Computed values

monoclinic (P21/c) HfO2 with Sn on 6.25% of the cation sites (clamped to the polar phase's (001) plane at 0% biaxial strain, in its own lowest orientation, one quasi-random Hf30Sn2O64 cell) was studied in r2SCAN+rVV10, where its monoclinic angle β equals 98.5 deg, its cell volume normalised by the number of cation sites equals 34.03 Å^3 and its mean of the two in-plane normal stresses (positive in tension) equals -0.4 GPa.
Within r2SCAN+rVV10, monoclinic P21/c Hf0.5Zr0.5O2 co-doped with Y (12.5%) and Mo (6.25%) on the cation sublattice (relaxed lattice parameters and positions (zero stress), one Hf13Zr13Y4Mo2O64 SQS, no configurational averaging) is found to have a monoclinic angle β of 99.0 deg and a cell volume normalised by the number of cation sites of 35.02 Å^3.
Within r2SCAN+rVV10, the P21/c monoclinic phase of ZrO2 with Pr dopants at 12.5% of cation sites and charge-neutralizing O vacancies at 3.12% of sites (relaxed lattice parameters and positions (zero stress), one Zr28Pr4O62 SQS, no configurational averaging) is found to have a monoclinic angle β of 98.4 deg and a cell volume normalised by the number of cation sites of 36.21 Å^3.
monoclinic (P21/c) Hf0.5Zr0.5O2 with Zn on 3.12% of the cation sites and W on 3.12% of the cation sites (stress-free, one quasi-random Hf15Zr15ZnWO64 cell) was studied in r2SCAN+rVV10, where its monoclinic angle β equals 99.1 deg and its cell volume normalised by the number of cation sites equals 34.44 Å^3.